Calculated properties

At the HSE06 hybrid DFT level, ordered NaTaSe<sub>1.5</sub>S<sub>0.5</sub> in No. 156 (-1% equibiaxial strain in (0001)) shows a volume of 19 Å³ per atom. At the MACE-MPA-0 (machine-learned potential) level, IrMoO<sub>6</sub>Ru in No. 164 (at 2 GPa) shows a volume of 10 Å³ per atom. At the r2SCAN+D3(BJ) level, C<sub>6</sub>H<sub>16</sub>CoN<sub>10</sub>O<sub>8</sub> in No. 2 (+1.2% equibiaxial strain in (001)) shows a largest spin moment on one atom of 2.678 μB. According to r2SCAN meta-GGA, C<sub>2</sub>CaMn<sub>2</sub> in No. 70 (opposite spins on successive (010) layers) has a calculated band gap of 0.0 eV.